Computed values

PBEsol+D3(BJ) run on CdHgS4Zn2 [P-42m] finished: formation energy = -0.66 eV/atom
PET-OMAD-S (machine-learned potential) run on Cd3HgS4 [P-4m2] finished: formation energy = -0.52 eV/atom
vdW-DF2 run on GeMoSi [P4/mmm] finished: formation energy = 0.13 eV/atom
SevenNet-0 (machine-learned potential) run on AsLaSSr [R3m] finished: formation energy = -1.78 eV/atom
r²SCAN+rVV10 run on GeSb2Sc2Te7 [P-3m1] finished: formation energy = -0.62 eV/atom
r2SCAN run on Ca2CuO4 [I4/mmm] finished: formation energy = -2.04 eV/atom
LDA run on AlCuRh2 [Fm-3m] finished: formation energy = -0.53 eV/atom
vdW-DF-C09 run on Cu3Sc2Zr [P4/mmm] (remark: doubtful: it includes the strain energy of another functional's geometry) finished: formation energy = -0.20 eV/atom